{"formula": "Mg4Zn3O7", "sg": "C2/m", "xc": "r²SCAN", "shear modulus of elasticity [GPa]": 105, "modulus of elasticity [GPa]": 263}
{"formula": "In20Sn3N24", "sg": "No. 157", "xc": "r²SCAN", "shear modulus of elasticity [GPa]": 53, "modulus of elasticity [GPa]": 140}
{"formula": "SrLaTiN3", "sg": "No. 15", "xc": "r²SCAN", "shear modulus of elasticity [GPa]": 50, "modulus of elasticity [GPa]": 129}
{"formula": "AlMo3Si2ON8H3", "sg": "P3m1", "xc": "r2SCAN+D4", "shear modulus of elasticity [GPa]": 54, "modulus of elasticity [GPa]": 139}
{"formula": "Pb7PdCr8O32", "sg": "No. 1", "xc": "r²SCAN", "shear modulus of elasticity [GPa]": 17, "modulus of elasticity [GPa]": 44}
{"formula": "AgTaO3", "sg": "No. 148", "xc": "r²SCAN", "shear modulus of elasticity [GPa]": 15.9, "modulus of elasticity [GPa]": 45.4}
{"formula": "Mn3Hf2N5", "sg": "R-3m", "xc": "r²SCAN", "shear modulus of elasticity [GPa]": 80, "modulus of elasticity [GPa]": 211}
{"formula": "LiBaSb", "sg": "No. 194", "xc": "r2SCAN+rVV10", "shear modulus of elasticity [GPa]": 26, "modulus of elasticity [GPa]": 62}